Computed values

alpha-Al2O3 (R-3c), Ca on Al's site next to a vacancy of Al, charge -3, spin 1/2, about C1 symmetry; r²SCAN on HSE06 geometries; sum of Al atomic spin populations: 0.00 electrons; sum of Ca atomic spin populations: 0.01 electrons; sum of O atomic spin populations: 0.99 electrons
HCl* → Cl* + H* on Cl-precovered Ru(0001) (6.9 Cl atoms/nm²), 1.02 nm² cell; harmonic transition-state theory on rev-vdW-DF2 (remark: this method missed its lab check on clean surfaces' barriers; an adsorbed state may be short-lived; the saddle is mainly another motion than the bond's breaking); log10(kf/s⁻¹) at 200 °C: 10.3; log10(kf/s⁻¹) at 300 °C: 10.7; log10(kf/s⁻¹) at 400 °C: 11.0
4H-SiC (P63mc), Ga on Si's site next to interstitial F, 4H polytype, charge -1, spin 1/2, on the hexagonal site of Si, about C1 symmetry, nucleus: F with 2 Si at 1.79 to 1.97 Å and 1 Ga at 1.95 Å, part of the defect, 2.25 Å from the atom with the most spin; PBEsol on HSE06 geometries (remark: this charge is never the stable one); Voronoi spin population of the atom: 0.057 electrons
amorphous In-Ga-Zn oxide (In:Ga:Zn = 2:3:1), Zn atom (neighbours O at 1.92, 1.99, 2.05 and 2.45 Å; H at 1.72 Å; nearest metal Ga at 2.99 Å; 1.72 Å from the defect) at an O vacancy holding one H (charge 0; as H on metal; the missing O was bonded to 2 In, 1 Ga and 1 Zn; nearest metals In at 2.0 Å, Zn at 2.2 Å, Ga at 2.4 Å, In at 2.9 Å and Ga at 3.5 Å); LAK on r²SCAN geometries (remark: not checked against measurements; a learned potential made the glass; it may ionize in a larger cell; the isotropic part lacks core polarization; this form is never the stable one in HSE06); Fermi contact term a_iso for ⁶⁷Zn: 11.2 MHz; smallest-magnitude ⁶⁷Zn A-tensor principal component: 9.3 MHz; zinc-67 principal hyperfine parameter A of intermediate magnitude: 10.2 MHz; principal value of A(⁶⁷Zn) with the largest magnitude: 14.2 MHz
Si(110):H (1 H per top Si), etch step H2O2(g) → H2O (near the surface, with no covalent bond to it) + O (on the site's own Si and its neighbour Si), with the surface's Si-Si parted (the first reaction of H2O2 near the Si-Si back bond of (*Si)(*SiH)SiF2; once the site has reacted with 1 HF), 1.25 nm² cell; r²SCAN+rVV10 (remark: this method missed its lab check on barriers; another bond may react more easily); forward barrier from the adsorbed state: 0.27 eV; barrier height relative to the separated reactants: -0.08 eV; reverse barrier height: 5.54 eV
the gas-phase abstraction MoCl4 + GeH3 → MoCl3 + GeH3Cl; PBE0-D3(BJ)//ωB97X-D3(BJ) (remark: the same calculation in ωB97M-V missed its lab check on transition metals' reaction enthalpies); enthalpy of reaction at 298 K: -70.6 kJ/mol
amorphous SiO2 surface with an OH density of 4.1 nm⁻², reaction O-H* + O-Fe(iPr-amd)* → (O)2Fe* + HiPr-amd (later ligand exchange; following O-H* + Fe(iPr-amd)2 → O-Fe(iPr-amd)* + HiPr-amd; the grafted Fe is bonded to one O of the surface; iPr-amd = N,N'-diisopropylacetamidinato), 1.45 nm² cell; rev-vdW-DF2//r²SCAN+rVV10 (remark: not checked against measurements; may be largely strain; one patch of a glass that a learned potential made); energy of reaction to the separated products: 1.37 eV; ΔE_rxn (adsorbed products, before desorption): -0.75 eV; E_des of the gaseous product: 2.12 eV
amorphous indium zinc oxide with an atomic In:Zn ratio of 2:1, O atom (bonded to 4 In; 2.78 Å from the defect) at an O vacancy (charge +2; the missing O was bonded to 2 In and 2 Zn; nearest metals Zn at 2.1 Å, In at 2.4 Å, Zn at 2.5 Å, In at 2.7 Å and In at 3.2 Å); LAK on r²SCAN geometries (remark: such values missed their lab check; a learned potential made the glass; the sign means little, as η is near 1); ¹⁷O quadrupole coupling constant (C_Q): 1.50 MHz
rhombohedral ZnInGaO4 (indium gallium zinc oxide) (R3m), Se(O), ordered model, (1 Ga + 3 Zn)-coordinated O site, neutral; PBEsol (partly with r²SCAN force constants) + T-matrix (remark: not checked against measurements; the real, disordered material conducts heat much less well); lowest resonant phonon-scattering frequency, sharp or broad, from the scattering phase shifts: 2.1 THz
beta-gallium oxide (C2/m), V(Ga)–Mg(Ga) center, on the Ga site with 4 O neighbours at a mean 1.84 Å and the Ga site with 6 O neighbours at a mean 2.00 Å, net spin 2 μB at charge -2 and 1 μB at charge -3, in a metastable form at charge -3; DFT (r2SCAN) (remark: the pair isn't bound at some charges; the host also self-traps holes; its two charges lie on unlike sites; such values missed their lab check); emission linewidth at 0 K for hole capture by the -3 charge state: 0.44 eV
HBr on the clean WC(0001) surface, W-terminated, coverage 1.14 per nm², intact; r²SCAN+rVV10 (remark: at best metastable, as a reacted form is lower in r2SCAN+rVV10); E_def,surf: 0.03 eV; adsorbate preparation energy: 0.01 eV; interaction energy between the deformed adsorbate and the deformed surface: -0.54 eV; E_ads,nl (nonlocal dispersion part of the adsorption energy): -0.22 eV; change in zero-point vibrational energy on adsorption: 0.03 eV; highest adsorbate harmonic frequency: 2368 cm⁻¹
F at the Σ13 (431)[-111] STGB in fcc Cu, one solute atom per 0.98 nm²; DFT (PBEsol) (remark: only its sign in r2SCAN was checked against measurements); Rice-Wang embrittlement energy per solute atom, signed negative for embrittlers and positive for cohesion enhancers, solute not redistributed after cleavage: -1.54 eV
a single B adatom on Al(111); RPBE (remark: the same calculation in r2SCAN+rVV10 missed its lab check on barriers; the adatom is metastable, as it's lower once it enters or rearranges the surface; it may sink or react before it hops); hopping barrier along the easiest diffusion direction: 0.356 eV
SiH3SiHSiH3 adsorbed on Si-terminated tetragonal MoSi2(112) precovered with 8.1 Cl per nm², 1.24 nm² cell; RPBE//rev-vdW-DF2 (remark: the same calculation in rev-vdW-DF2 missed its lab check on clean surfaces; the surface itself rearranges; the layer rearranges into a higher form than its reference, and a lower one may exist; the layer has a lower arrangement that the search missed; may include a further rebuilding of the surface); ΔE_form (ref. SiH4(g) and H2(g)): 1.02 eV; E_ads − E_ads(clean surface), positive if weaker: 1.30 eV
dissociative electron attachment to gas-phase SnF4(CO) giving SnF3(CO)⁻ (a weakly bound complex of fragments) + F; CCSD(T)//ωB97X-D3(BJ) (remark: not checked against measurements); thermochemical threshold Eth(0 K): 0.59 eV
hydroxylated monoclinic ZrO2(001), with 7.5 bridging OH per nm², surface O atom (bonded to 2 Zr, and to Al of the adsorbate; 0.7 Å below the adsorbate-free surface's top heavy atom) beside the adsorbed product of the step O-H* + AlMe2(OiPr) → O-AlMe(OiPr)* + CH4, coverage 0.93 per nm²; r²SCAN+rVV10 (remark: the product may have lower forms); d_min(O–Zr): 2.06 Å; max. O-Zr bond distance: 2.18 Å; distance from surface O to the bonded Al atom of the adsorbate: 1.83 Å
Si-doped layered hexagonal Zn0.67Mg0.33O with charge-compensating cation vacancies (Si on 4.17%, vacancies on 4.17% of cation sites), layers held flat, stress-free, one quasi-random Zn28Mg16Si2O48 cell; DFT (PBEsol) (remark: not checked against measurements); a lattice parameter: 3.429 Å; unit-cell edge c: 4.334 Å
gaseous GeCl2, name: germanium dichloride; binary-encounter-Bethe (BEB) theory on G0W0 levels//ωB97X-D3(BJ) (remark: this method missed its lab check); peak total electron-impact ionisation cross-section: 10.6 Å²
h-boron nitride, O(N)–C(N) center, at the measured lattice, charge 0, atom: C with 3 B at 1.43 to 1.48 Å, part of the defect; HSE06 ΔSCF on r²SCAN geometries (remark: such values missed their lab check); C 1s BE shift referenced to the carbon-on-nitrogen defect with charge -1: 1.37 eV
amorphous indium gallium zinc oxide with an atomic ratio of In:Ga:Zn = 3:1:2, O atom (bonded to 2 In and 2 Zn; 3.54 Å from the defect) at an O vacancy (charge 0; the missing O was bonded to 3 In; nearest metals In at 1.9 Å, In at 1.9 Å, In at 2.3 Å, Zn at 3.5 Å and Zn at 3.5 Å); LAK on r²SCAN geometries (remark: such values missed their lab check; a learned potential made the glass); ¹⁷O quadrupole coupling constant (C_Q): 3.82 MHz
GaN (0001) face bearing NH3 on one in four first-layer Ga atoms and NH2 on all the others, once it has adsorbed 1.0 HF/nm², 1.05 nm² cell; HSE06//r²SCAN+rVV10 (remark: the polar slab has an unscreened field); E_HOMO of the slab's top half (vs. vacuum level): -5.71 eV; CBM of the slab's upper half vs. vacuum: -1.48 eV
Al,P-codoped polar orthorhombic HfO2 (Pca2₁) with 3.12% Al and 3.12% P on the cation sites, stress-free, one quasi-random Hf30AlPO64 cell, uniform polarization reversal with oxygen crossing the cation planes, through Pbcm; HSE06 on r²SCAN+rVV10 geometries (remark: a more distorted form of the stress-free polar phase is lower); calculated energy gap (at the transition state): 5.50 eV
bare Ir(111) surface, band of the bend of CH bonded to two C and Ru (the 5th highest in wavenumber of 6 such; 2 modes per cell) at the reacting site after the step RuCp2 → Ru(C5H5)* + C5H5*, 1.0 nm² cell; r²SCAN+rVV10 (remark: such values missed their lab check in r2SCAN+rVV10; the product may have lower forms); intensity-weighted harmonic frequency ΣI_iω_i/ΣI_i: 891 cm⁻¹
wurtzite ZnO (P63mc), Si on Zn's site next to Sn on Zn's site, charge +2, Cs symmetry, local vibrational mode: the 4th highest of 6, mostly of atoms other than the defect's Si; DFT (r2SCAN); fractional contribution to the kinetic energy of the mode from one oxygen atom located 1.67 Å from the defect silicon: 0.39; KE(O)/KE(mode) for O at 1.66 Å from defect Si (higher ratio of 2 such atoms): 0.24; proportion of the vibrational mode's kinetic energy carried by an O neighbour 1.66 Å away from the Si of the defect (lesser share of 2 such neighbours): 0.21; kinetic energy distribution (KED) fraction for the Si atom in the defect: 0.08; fractional contribution to the kinetic energy of the mode from one oxygen atom located 1.62 Å from the defect silicon: 0.07